First-principles data

Formula & Space group & System & Functional & Remark & Result \\
\hline
trigonal S2Se2TaW & P3m1 & under biaxial strain of -4.5% in the (0001) plane & LDA & - & D(E) averaged from about 0.2 eV below to about 0.2 eV above EF 0.531 states/eV per atom \\
hexagonal N2NbZr & P-6m2 & - & PBE & - & D(E) averaged from about 0.2 eV below to about 0.2 eV above EF 0.394 states/eV per atom \\
cubic Mn2SnV & Fm-3m & - & r2SCAN & doubtful & D(E) averaged from about 0.2 eV below to about 0.2 eV above EF 0.455 states/eV per atom; average Fermi velocity 3.040 10⁵ m/s; spin polarization near EF 4.86 %; largest local magnetic moment (spin contribution) 3.316 μB \\
monoclinic Hf2N5Ti2Zr & Cm & under biaxial strain of +2.4% in the (010) plane & PBE & - & D(E) averaged from about 0.2 eV below to about 0.2 eV above EF 0.413 states/eV per atom; average in-plane stress (tensile positive) 11.91 GPa \\
rock-salt hafnium monocarbide & - & - & r2SCAN & - & D(E) averaged from about 0.2 eV below to about 0.2 eV above EF 0.120 states/eV per atom \\
CuInAsCl & R3m & on the lattice of CuGaAsCl & r²SCAN+D3(BJ) & doubtful & D(E) averaged from about 0.2 eV below to about 0.2 eV above EF 0.423 states/eV per atom \\
monoclinic Fe4MnNi3Pt2 & Pm & +0.5% uniaxial strain parallel to [010] & PBE & - & D(E) averaged from about 0.2 eV below to about 0.2 eV above EF 0.699 states/eV per atom; spin polarization near EF -42.73 %; largest local magnetic moment (spin contribution) 3.367 μB; energy difference ΔE with respect to the unstrained lattice 0.158 meV per atom; σ_uniaxial (tensile > 0) 1.050 GPa \\
monoclinic Ge2IrPd & P2_1 & - & LDA & - & D(E) averaged from about 0.2 eV below to about 0.2 eV above EF 0.537 states/eV per atom \\
hexagonal N3NbTaV & P-6 & under biaxial strain of -4.5% in the (0001) plane & revTPSS & doubtful: the k-mesh, or the interpolation on it, may be too coarse & D(E) averaged from about 0.2 eV below to about 0.2 eV above EF 0.189 states/eV per atom \\
V2W3C2N3 & Pm & +3% biaxial strain in the (001) plane, other dimensions held & LDA & - & D(E) averaged from about 0.2 eV below to about 0.2 eV above EF 0.228 states/eV per atom; average in-plane stress (tensile positive) 27.06 GPa \\
tetragonal Ca2NbO6Ti & P4/mmm & - & PBE & - & D(E) averaged from about 0.2 eV below to about 0.2 eV above EF 0.200 states/eV per atom \\
hexagonal CrNbPb & P-62m & - & PBE & - & D(E) averaged from about 0.2 eV below to about 0.2 eV above EF 0.823 states/eV per atom; spin polarization near EF -13.70 %; largest local magnetic moment (spin contribution) 2.338 μB \\